{"formula": "LaCo4Ni", "sg": "P-6m2, #187", "xc": "r2SCAN meta-GGA", "mean atomic volume [Å^3/atom]": 15}